DFT results

Formula; Case; Functional; Remark; Result
amorphous MoO3 slab with a surface OH density of 4.1 per nm², modeling the native oxide on molybdenum; "reaction MoCl5 → MoCl4* + Cl* at a full inhibitor layer of (dimethylamino)trimethylsilane (bound by SiMe3(NMe2) + H* → SiC3H9* + C2H7N; 2.7 per nm²), 1.46 nm² cell, gas at 10 Pa"; transition-state theory on rev-vdW-DF2//r²SCAN+rVV10; "not checked against measurements; a product has no bond to the surface, and might desorb; an electron may have moved between the precursor and the surface; from a constrained structure, not a true saddle; its electronic state is in doubt; may be too low, as electrons probably enter the slab's coarsely sampled conduction band; one patch of a glass that a learned potential made; the product can fall back, so it assumes a further step that takes 1 s; with estimated vibrations"; "log10(r_net / s⁻¹) per site at 250 °C, competing reactions neglected -6.8; log10(r_net / s⁻¹) per site at 400 °C, competing reactions neglected -8.3; log10(r_net / s⁻¹) per site at 550 °C, competing reactions neglected -9.2"
amorphous TiO2 with 4.1 OH per nm²; "reaction [C5H7O2]* + TiCl4 → Cl* + [C5H7O2]TiCl3* at a full inhibitor layer of acetylacetone (enol) (bound by Hacac + OH* → C5H7O2* + H2O; 2.0 per nm²), less one molecule per cell,, 1.46 nm² cell"; rev-vdW-DF2//r²SCAN+rVV10; "not checked against measurements; one patch of a glass that a learned potential made"; ΔEr for forming the adsorbed products from the non-interacting reactants -0.15 eV
clean W(110); "tetrakis(dimethylamido)hafnium adsorbed on a full inhibitor layer of imidazole (bound by imidazole → C3H3N2* + ½ H2; 6.1 per nm²), less one molecule per cell,, 1.48 nm² cell"; r²SCAN+rVV10; "not checked against measurements; the inhibitors move aside, over an unknown barrier"; non-dissociative adsorption energy (negative if bound) -1.20 eV
OH-terminated amorphous HfO2 (6.7 OH nm⁻²); "reaction [C4H9S]* + ZrCp(NMe2)3 → NMe2* + [C4H9S]Zr(C5H5)(NMe2)2 (ZrCp(NMe2)3 = (cyclopentadienyl)tris(dimethylamido)zirconium) at a full inhibitor layer of butanethiol (bound by BuSH + OH* → C4H9S* + H2O; 3.3 per nm²), 1.19 nm² cell, gas at 10 Pa"; transition-state theory on optB88-vdW//r²SCAN+rVV10; "not checked against measurements; from a constrained structure, not a true saddle; one patch of a glass that a learned potential made; with estimated vibrations"; "Arrhenius activation energy for reaction from the adsorbed state (250 °C) 1.37 eV; log10 of the surface reaction rate constant relative to the adsorbed state, k in s⁻¹, T = 250 °C -3.5; log10(k_rev/s⁻¹) at 250 °C 3.4; log10 of the reaction probability at 250 °C -13.0"
bare Ru(0001); "reaction HfCl4 → HfCl3* + Cl* at a full inhibitor layer of p-toluidine (bound by toluidine → C7H8N* + ½ H2; 1.9 per nm²), 1.57 nm² cell, gas at 10 Pa"; transition-state theory on optB88-vdW//r²SCAN+rVV10; "not checked against measurements; an unconfirmed saddle; the inhibitors move aside, over an unknown barrier; the product can fall back, so it assumes a further step that takes 1 s; the top may be a constrained point on the way into the layer; with estimated vibrations"; "log10(r_net / s⁻¹) per site at 150 °C, competing reactions neglected 2.7; log10(r_net / s⁻¹) per site at 250 °C, competing reactions neglected -0.3; log10(r_net / s⁻¹) per site at 350 °C, competing reactions neglected -2.4"
bare TiN(100) surface; "reaction [C5H7O2]* + RuO4 → [C5H7O2]O2RuO2* at a full inhibitor layer of acetylacetone (enol) (bound by Hacac → C5H7O2* + ½ H2; 3.4 per nm²), 1.78 nm² cell, gas at 10 Pa"; transition-state theory on optB88-vdW//r²SCAN+rVV10; "not checked against measurements; each molecule is taken to wait as the bound ion; its electronic state is in doubt; the adsorbed precursor is ionized, so this holds only at about one per cell; with estimated vibrations"; log10 of the surface reaction rate constant relative to the adsorbed state, k in s⁻¹, T = 250 °C -0.7
Cl/Si(100)-(2×1) at one Cl per dimer atom; tricarbonyl(trimethylenemethane)ruthenium adsorbed, 1.18 nm² cell, gas at 10 Pa; transition-state theory on r²SCAN+rVV10; not checked against measurements; log10(equilibrium coverage) of the molecularly adsorbed species at 250 °C, as a fraction of sites and with reactions neglected -10.0
amorphous SiO2 with 4.1 OH per nm² after the reaction O-H* + CoCp(CO)2 → O-Co(CO)2* + CpH; H2 adsorbed, 1.45 nm² cell; rev-vdW-DF2//r²SCAN+rVV10; "not checked against measurements; one patch of a glass that a learned potential made; the precursor's own reaction is doubtful; the slab has a lower form"; non-dissociative adsorption energy (negative if bound) -0.03 eV
clean Cu(110); "reaction MoCl5 → MoCl4* + Cl* at a full inhibitor layer of butanethiol (bound by BuSH → C4H9S* + ½ H2; 5.6 per nm²), less one molecule per cell,, 1.08 nm² cell"; r²SCAN+rVV10; "not checked against measurements; the inhibitors move aside, over an unknown barrier; the top may be a constrained point on the way into the layer"; "ETS − E(separated reactants) -1.46 eV; ΔETS, inhibited minus uninhibited surface, each at its best site 3.46 eV"
clean (001) surface of C54-TiSi2; (cyclopentadienyl)trimethoxohafnium adsorbed, 1.57 nm² cell; transition-state theory on optB88-vdW//r²SCAN+rVV10; "not checked against measurements; the slab has a lower form"; "Arrhenius Ea for molecular desorption at 250 °C 3.32 eV; log10 k_des (k_des in s⁻¹) for desorption of the intact molecule at 150 °C -17.1; log10 k_des (k_des in s⁻¹) for desorption of the intact molecule at 250 °C -9.5; log10 k_des (k_des in s⁻¹) for desorption of the intact molecule at 350 °C -4.4; log10 k_des (k_des in s⁻¹) for desorption of the intact molecule at 450 °C -0.7"
clean Mo(110); "reaction Ru(tmm)(CO)3 → Ru(tmm)(CO)3* (between the inhibitors; Ru(tmm)(CO)3 = tricarbonyl(trimethylenemethane)ruthenium) at a full inhibitor layer of bis(dimethylamino)dimethylsilane (bound by SiMe2(NMe2)2 → SiC6H17N2* + ½ H2; 2.0 per nm²), 1.54 nm² cell, gas at 10 Pa"; transition-state theory on r²SCAN+rVV10; "not checked against measurements; from a constrained structure, not a true saddle; the inhibitors move aside, over an unknown barrier; the top may be a constrained point on the way into the layer; with estimated vibrations"; "log10(r_net / s⁻¹) per site at 150 °C, competing reactions neglected 1.0; log10(r_net / s⁻¹) per site at 250 °C, competing reactions neglected 0.4; log10(r_net / s⁻¹) per site at 350 °C, competing reactions neglected -0.1"
NH2/NH-terminated amorphous Si3N4 (4.3 NH2/nm², 4.3 NH/nm²); "reaction [C5H7O2]* + Mo(C6H6)2 → [C5H7O2]Mo(C6H6)* + C6H6 at a full inhibitor layer of acetylacetone (enol) (bound by Hacac + NH2* → C5H7O2* + NH3; 3.4 per nm²), less one molecule per cell,, 1.16 nm² cell"; optB88-vdW//r²SCAN+rVV10; "not checked against measurements; from a constrained structure, not a true saddle; its edge-sharing tetrahedra may be unusually reactive; one patch of a glass that a learned potential made; the slab has a lower form"; Ea from the adsorbed state 1.21 eV
wurtzite-structure (B4) CoO(0001) with 5.7 bridging OH per nm², standing in for the native oxide of cobalt; "reaction Ru(tmm)(CO)3 → C7H5O3Ru* + H* (by C-H scission, and then H2O leaves to the gas; Ru(tmm)(CO)3 = tricarbonyl(trimethylenemethane)ruthenium) at a full inhibitor layer of 3-hexyne (bound by hexyne + H* → C6H11*; 2.8 per nm²), 1.40 nm² cell, gas at 10 Pa"; transition-state theory on rev-vdW-DF2//r²SCAN+rVV10; "not checked against measurements; an unconfirmed saddle; this method nearly closes the oxide's gap; with estimated vibrations"; "Arrhenius activation energy for reaction from the adsorbed state (250 °C) 2.53 eV; log10 of the surface reaction rate constant relative to the adsorbed state, k in s⁻¹, T = 250 °C -11.4; log10(k_rev/s⁻¹) at 250 °C 11.8; log10 of the reaction probability at 250 °C -31.1"
hydroxylated hexagonal La2O3(0001), with 10.0 OH per nm²; "reaction [C6H6N]* + HfCl4 → Cl* + [C6H6N]HfCl3 at a full inhibitor layer of aniline (bound by aniline + OH* → C6H6N* + H2O; 3.3 per nm²), 1.20 nm² cell, gas at 10 Pa"; transition-state theory on HSE06-D3(BJ)//r²SCAN+rVV10; "not checked against measurements; from a constrained structure, not a true saddle; in the adsorbed product the ligand only bridges to the surface; other bonds change too; the constraint may raise the top; the products lie above the transition state; the slab has a lower form; the surface has many forms, and lower ones may exist; with estimated vibrations"; "log10(r_net / s⁻¹) per site at 150 °C, competing reactions neglected 2.8; log10(r_net / s⁻¹) per site at 250 °C, competing reactions neglected 2.8; log10(r_net / s⁻¹) per site at 350 °C, competing reactions neglected 2.2"
disordered RuO2 layer on Ru(0001), with 3.8 OH per nm² (a model of ruthenium's native oxide); "MoCl5 adsorbed on a full inhibitor layer of acetylacetone (enol) (bound by Hacac + OH* → C5H7O2* + H2O; 2.5 per nm²), less one molecule per cell,, 1.57 nm² cell"; rev-vdW-DF2//r²SCAN+rVV10; "not checked against measurements; includes a rearrangement of the surface; its electronic state is in doubt; one patch of a glass that a learned potential made"; non-dissociative adsorption energy (negative if bound) -2.10 eV
H/Ge(100)-(2×1) at one H per dimer atom; reaction Ge-H* + PH2(tBu) → Ge-PH(tBu)* + H2 (PH2(tBu) = (tert-butyl)phosphine), 1.28 nm² cell, gas at 10 Pa; transition-state theory on HSE06-D3(BJ)//r²SCAN+rVV10; "r2SCAN+rVV10 missed its lab check on sticking probabilities; with estimated vibrations"; "log10(r_net / s⁻¹) per site at 150 °C, competing reactions neglected -17.4; log10(r_net / s⁻¹) per site at 250 °C, competing reactions neglected -14.1; log10(r_net / s⁻¹) per site at 350 °C, competing reactions neglected -11.9; log10(r_net / s⁻¹) per site at 450 °C, competing reactions neglected -10.2"
non-crystalline Al2O3 with an areal fluorine density of 7.2 atoms nm⁻²; reaction F* + Hf(MeCp)2Me(OMe) → OMe* + Hf(MeCp)2MeF (Hf(MeCp)2Me(OMe) = methoxo(methyl)bis(methylcyclopentadienyl)hafnium), 2.22 nm² cell, gas at 10 Pa; transition-state theory on HSE06-D3(BJ)//r²SCAN+rVV10; "r2SCAN+rVV10 missed its lab check on sticking probabilities; a higher saddle may lie on the way; one patch of a glass that a learned potential made; the slab has a lower form"; "log10(r_net / s⁻¹) per site at 150 °C, competing reactions neglected -4.4; log10(r_net / s⁻¹) per site at 250 °C, competing reactions neglected 0.0; log10(r_net / s⁻¹) per site at 350 °C, competing reactions neglected 2.2; log10(r_net / s⁻¹) per site at 450 °C, competing reactions neglected 2.1"